Calculations on trigonal Ta2W4C3N3 (space group P3m1) with TM yield a volume of 11 Å³ per atom.
Calculations on Mn2Co3Si (space group Cmmm) (+1.5% biaxial strain in the (001) plane) with SevenNet-0 (machine-learned potential) yield a volume of 11 Å³ per atom.
Calculations on hexagonal Ti6RuTeSe (space group P-6) with PET-OMat-S (machine-learned potential) yield a volume of 17 Å³ per atom.
Calculations on cubic TaMo (space group Fd-3m) with PET-OMat-S (machine-learned potential) yield a volume of 17 Å³ per atom.